* TaPd in P4/mmm: r2SCAN+SOC density of states N(E) averaged over approximately EF ± 0.2 eV 0.742 states/eV per atom
* HfZrPtN in P6̄m2: LAK heat of formation -1.31 eV atom⁻¹
* Nb₃CoIr₂Al₆ in Cmmm: DFT-PBEsol heat of formation -0.57 eV atom⁻¹
* CuAgZnSiS₄ in I4̄: DFT-PBEsol θD^el 321.9 K
* PtIr2Cu3 in P-6m2, +2.25% biaxial strain in the (0001) plane: DFT (r2SCAN) (remark: doubtful) E_strain 19.16 meV/atom
* AlGa₂PAs₂ in I4̄m2, +3% uniaxial strain parallel to [100]: DFT (r2SCAN) E_strain 7.567 meV/atom, uniaxial normal stress (compression negative) 3.607 GPa
* NiSiGe in F-43m: optPBE-vdW (remark: without LO-TO splitting) highest Γ-point phonon frequency 245 cm^-1
* Zn₃Al₅ in Cmmm: DFT (LDA) heat of formation 0.03 eV atom⁻¹
* MgCdSeTe in R3m, at p = 4 GPa: hybrid DFT (HSE06) calculated smallest valence-to-conduction band gap at the same k-point 1.957 eV
* PdNb₂S₄Se₂ in C2/m, +0.5% uniaxial strain parallel to [010]: r2SCAN+D3(BJ) density of states N(E) averaged over approximately EF ± 0.2 eV 0.166 states/eV per atom, E_strain 0.259 meV/atom, uniaxial normal stress (compression negative) 0.763 GPa
* Sr₆Ag₃Al₂Sn in C2: DFT (r2SCAN) calculated energy gap 0.00 eV
* Ti₄Pt₄Ge₃Si in Pmm2: rev-vdW-DF2 calculated smallest valence-to-conduction band gap at the same k-point 0.898 eV
* Mg₃Zn₃SeTe₅ in P3m1: DFT (r2SCAN) (remark: without LO-TO splitting) highest Γ-point phonon frequency 317 cm^-1
* Sr₂IrZn in Amm2: PET-MAD-S 1.6 (machine-learned potential) lowest ω_opt(Γ) (< 0 if imaginary) 82.24 cm^-1
* TlTeS in P1, +0.75% (001) biaxial strain: DD-r2SCANH calculated smallest valence-to-conduction band gap at the same k-point 1.636 eV
* Hf₄VRu in P4/mmm: hybrid DFT (HSE06) (remark: not the ground state; doubtful: it includes the strain energy of another functional's geometry) heat of formation -0.35 eV atom⁻¹